First-principles data

According to r2SCAN+rVV10 with HSE06 band edges, Pnma YF3(010) on Immm CsO(011) has a valence offset (film less substrate) of -8.03 eV and a conduction offset (film less substrate) of -0.94 eV.
According to r2SCAN+rVV10, the R-3c GaBO3(10-14)/Pmmm KAuO2(011) interface has a work of separation of 0.59 J/m², a shortest distance across of 2.01 Å and an interface dipole of 1.23 eV.
According to r2SCAN+rVV10 with HSE06 band edges, R-3m SrCN2(01-12) contacted by Im-3m Cs(110) (remark: this method failed a lab check: a barrier's change between two metals on one substrate) has an electron barrier of 0.62 eV and a hole barrier of 3.78 eV.
According to r2SCAN, crystalline NbZrC2 deposited on a-HfO2, interfacial oxygen 2 nm⁻² (remark: a learned potential made the glass; this method failed its lab check) has an effective work function of 5.292 eV.